Calculated properties

Calculations on AgNiCu2Co2 in #38 (1/1 SL) with GGA-PBEsol yield a mean distance from Cu to its 12 nearest neighbours of 2.550 Å.